First-principles data

1. scandium aluminum indium nitride Sc₃Al₂InN₆ [Cm]: DFT (LDA) (remark: doubtful: it includes the strain energy of another functional's geometry) E_mix (ref. ScInN₂ and ScAlN₂, both Cm) 12.67 meV per atom